DFT results

crystal, symmetry, functional, remark, density of states within about 0.2 eV of the Fermi level [states/eV per atom], mean Fermi velocity [10⁵ m/s], energy relative to the P4/nmm structure [meV/atom]
TiNi, R-3m, LDA, doubtful: it relaxed to a cell whose proportions differ from the given one's by over 8%, 1.187, 3.028, 215.8